formula, case, functional, remark, nuclear quadrupole coupling constant C_Q of ⁶⁷Zn [MHz], EFG tensor asymmetry
a-InGaZnO4 (cooling rate 3 K/ps), "Zn atom (bonded to 5 O; 2.83 Å from the defect) at an O vacancy (charge +2; the missing O was bonded to 1 In, 1 Ga and 1 Zn; nearest metals Zn at 2.3 Å, Zn at 2.8 Å, Ga at 3.0 Å, Ga at 3.0 Å and In at 3.2 Å)", r2SCAN, such values missed their lab check; a learned potential made the glass, 11.8, 0.84